First-principles data

Calculations on PbSi$_5$C$_6$ (P3m1, No. 156) with GFN1-xTB (tight binding) yield a CBM effective mass of 0.71 m₀.
With GGA-PBEsol, we obtain for ordered PbHf$_{0.5}$Ti$_{0.5}$O$_3$ (I4/m, No. 87) (remark: doubtful) a CBM effective mass of 0.84 m₀.
Calculations on Ga3Al2N5 (I-4m2) (+1.5% uniaxial strain along [001]) with GGA-PBE yield a CBM effective mass of 0.21 m₀.
With rev-vdW-DF2, we obtain for GeBi3SbS7 (P3m1) a CBM effective mass of 0.23 m₀.
Calculations on ordered Hf$_{0.75}$Zr$_{0.25}$S$_{1.75}$Se$_{0.25}$ (Cm, No. 8) (uniaxial strain ε = -1.2% along [010]) with PBE+D3(BJ) (remark: doubtful) yield a CBM effective mass of 0.44 m₀.
Calculations on PbSi$_3$C$_4$ (P3m1, No. 156) with GGA-PBEsol yield a CBM effective mass of 0.34 m₀.
Calculations on ordered Cd$_{0.5}$Hg$_{0.5}$BrI (Pmm2, No. 25) with PBE+D3(BJ)+SOC yield a CBM effective mass of 0.23 m₀.
Calculations on InGaO3 (R32) with optB88-vdW yield a CBM effective mass of 0.16 m₀.
With GGA-PBE, we obtain for tetragonal PbTiO3 (P4mm) (remark: doubtful: it relaxed to a cell whose proportions differ from the given one's by over 8%) a CBM effective mass of 1.03 m₀.
Calculations on NaZnBO$_3$ (C2/c, No. 15) with LAK yield a CBM effective mass of 0.45 m₀.
With PBE+D3(BJ), we obtain for CuGaBr$_4$ (C2/m, No. 12) (remark: doubtful) a CBM effective mass of 0.45 m₀.
Calculations on a sheet of WSSe with vdW-DF-C09 (remark: doubtful) yield a CBM effective mass of 0.48 m₀.